Task: estimate the MS-PBEl result for Sc<sub>2</sub>AlN (space group P6<sub>3</sub>/mmc).
Answer: DOS within ~0.4 eV of E<sub>F</sub> 0.481 states/eV per atom

Q: What does r²SCAN+D3(BJ) give for an ultrathin sheet of InSbSe<sub>3</sub> (space group Cmc2<sub>1</sub>) (2 layers)?
A: The cleavage energy E<sub>cl</sub> is 0.3 J/m2.

Task: estimate the DFT-PBEsol result for the (010) surface plane of CdZnO<sub>2</sub> (space group Pna2<sub>1</sub>) (3.4 Å film) (remark: doubtful: this method may have relaxed the cell to another structure than the given one).
Answer: valence band maximum below the vacuum level 6.1 eV

Task: estimate the AM05 result for Zr2Cu3Al (space group Fmmm).
Answer: calculated E<sub>gap</sub> 0.0 eV

Task: estimate the hybrid DFT (HSE06) result for the (001) surface plane of LiRuO<sub>3</sub> (space group Pnma) (5.0 Å film).
Answer: DOS within ~0.2 eV of E<sub>F</sub> 0.298 states/eV per atom

Task: estimate the DFT (r2SCAN) result for V<sub>2</sub>Ir<sub>3</sub>Al (space group P4/mmm).
Answer: cell length a 2.801 Å and lattice parameter c 10.39 Å

Q: What does DFT (r2SCAN) give for the neutral tantalum vacancy in Ta<sub>2</sub>Ru<sub>3</sub> (space group I4/mmm) (25-atom cell) (remark: doubtful: the average over energy may be far from the value at the Fermi level itself, and can even change the other way)?
A: The DOS within ~0.4 eV of E<sub>F</sub> is 0.613 states/eV per atom.

Task: estimate the PBEsol+D3(BJ) result for the (010) surface plane of Cd<sub>4</sub>HgSe<sub>2</sub>Te<sub>3</sub> (space group R3m) (6.7 Å film).
Answer: valence band maximum below the vacuum level 5.4 eV

Task: estimate the DFT (r2SCAN) result for Ga substituting for Si (site 2 of 5) in GeSi5 (space group P-6m2) (1 in 40) (remark: doubtful: the moment doesn't fit the electron count, so bands are partly filled on this k-mesh).
Answer: calculated largest energy gap near the Fermi level 0.251 eV and calculated energy separation between the highest filled and lowest empty states 0.000 eV

Task: estimate the hybrid DFT (HSE06) result for InGaSSe (space group Pmn2<sub>1</sub>) (remark: doubtful: it includes the strain energy of another functional's geometry).
Answer: enthalpy of formation -0.6 eV atom⁻¹

Task: estimate the rev-vdW-DF2 result for a neutral Sr-on-Al antisite (site 1 of 3) in SrZn2Al6 (space group P4/mmm) (36-atom cell).
Answer: DOS within ~0.4 eV of E<sub>F</sub> 0.411 states/eV per atom

Q: What does hybrid DFT (HSE06) give for the (110) surface of TaCoCuAl (space group P4mm) (4.0 Å film)?
A: The work function φ is 4.5 eV.

Q: What does DFT (LDA) give for an ultrathin sheet of V<sub>2</sub>CdBr<sub>6</sub> (space group C2/m) (1 layer) (remark: not the ground state)?
A: The net magnetic moment μ is 0.7 Bohr magnetons per atom.

Task: estimate the DFT-PBEsol result for the (010) surface of MgCdZn2Se4 (space group Cm) (4.1 Å film).
Answer: E<sub>surf</sub> 0.3 J/m2

Task: estimate the r²SCAN+D3(BJ)-ATM+SOC result for the (110) surface plane of VPt<sub>8</sub> (space group I4/mmm) (17.6 Å film).
Answer: DOS within ~0.2 eV of E<sub>F</sub> 1.032 states/eV per atom

Q: What does rev-vdW-DF2 give for an ultrathin sheet of Sb<sub>6</sub>S<sub>4</sub>Te<sub>5</sub> (space group C2/m) (1 layer) (remark: doubtful: it includes the strain energy of another functional's geometry)?
A: The enthalpy of formation is -0.1 eV atom⁻¹.

Q: What does DFT (r2SCAN) give for the (10-11) surface plane of ilmenite-type ZnTiO<sub>3</sub> (space group R-3) (4.2 Å film)?
A: The E<sub>surf</sub> is 0.8 J/m2.

Task: estimate the DFT (LDA) result for the (010) surface of SrCrMn2F8 (space group Cmmm) (11.1 Å film) (remark: not the ground state).
Answer: largest single-site spin moment (m<sub>max</sub>) 4.599 μB

Task: estimate the DD-PBE0 result for Rh substituting for Si in orthorhombic SiS2 (space group Ibam) (6.25% Rh).
Answer: calculated energy separation between the highest filled and lowest empty states 2.103 eV, total spin magnetic moment of the cell 1 μB and largest single-site spin moment (m<sub>max</sub>) 0.515 μB

Q: What does WC give for a carbon substitutional on phosphorus in Al<sub>2</sub>NP (space group Pmc2<sub>1</sub>) (12.5% C)?
A: The calculated largest energy gap near the Fermi level is 0.551 eV and the calculated energy separation between the highest filled and lowest empty states is 0.000 eV.

Task: estimate the DFT-PBEsol result for a neutral hydrogen interstitial defect in B-Ta<sub>2</sub>O<sub>5</sub> (28-atom cell, Ta-rich).
Answer: E<sub>form</sub> 0.8 eV

Task: estimate the DFT (r2SCAN) result for a neutral xenon interstitial defect in Y<sub>3</sub>Fe<sub>4</sub>Si<sub>4</sub> (space group I-43m) (33-atom cell, from the pure elements).
Answer: E<sub>form</sub> 9.4 eV

Q: What does DFT-PBEsol give for a neutral Ga vacancy (site 3 of 5) in Ca2Ga7Ge (space group P-4m2) (30-atom cell, from the pure elements)?
A: The E<sub>form</sub> is 0.5 eV.

Q: What does hybrid DFT (HSE06) give for a tantalum substitutional on vanadium (6-fold site) in V<sub>4</sub>C<sub>3</sub>Si (space group P6<sub>3</sub>/mmc) (12.5% Ta)?
A: The DOS within ~0.4 eV of E<sub>F</sub> is 0.442 states/eV per atom.

Q: What does MACE-MPA-0 (machine-learned potential) give for the (11-20) surface plane of MgZn<sub>2</sub>O<sub>3</sub> (space group P-3m1) (9.0 Å film)?
A: The E<sub>surf</sub> is 1.6 J/m2.

Q: What does PET-OMat-S (machine-learned potential) give for Y<sub>3</sub>NiIn<sub>5</sub> (space group P-62m) (remark: without LO-TO splitting)?
A: The highest Γ-point phonon frequency is 166 cm^-1.

Task: estimate the mTASK result for the neutral plutonium vacancy in L12 PuAl<sub>3</sub> (32-atom cell) (remark: not the ground state).
Answer: DOS within ~0.4 eV of E<sub>F</sub> 1.148 states/eV per atom, spin polarisation in the vicinity of the Fermi level 67.31 %, total spin magnetic moment of the cell 40.67 μB and largest single-site spin moment (m<sub>max</sub>) 5.392 μB

Task: estimate the r²SCAN+SOC result for the (001) surface plane of Nb<sub>2</sub>Pt<sub>3</sub> (space group Immm) (14.2 Å film).
Answer: DOS within ~0.2 eV of E<sub>F</sub> 1.032 states/eV per atom

Q: What does DFT (r2SCAN) give for Hg<sub>4</sub>Mg<sub>8</sub>Te<sub>7</sub>SSe<sub>4</sub> (space group P3m1)?
A: The directionally averaged hole effective mass (harmonic mean) is 0.238 m₀.

Q: What does HSE03 give for a neutral molybdenum antisite on the zirconium site in Zr<sub>2</sub>Mo<sub>3</sub>Si<sub>4</sub> (space group P2<sub>1</sub>/c) (36-atom cell)?
A: The DOS within ~0.4 eV of E<sub>F</sub> is 0.501 states/eV per atom.

Q: What does DFT (LDA) give for a germanium substitutional on phosphorus (next to 4 Ga) in InGa<sub>7</sub>P<sub>8</sub> (space group I-4m2) (1 in 16) (remark: doubtful)?
A: The total spin magnetic moment of the cell is 0.000 μB and the largest single-site spin moment (m<sub>max</sub>) is 0.000 μB.

Q: What does DFT (r2SCAN) give for an ultrathin sheet of W<sub>2</sub>SeTe<sub>3</sub> (remark: doubtful)?
A: The valence band maximum below the vacuum level is 5.1 eV.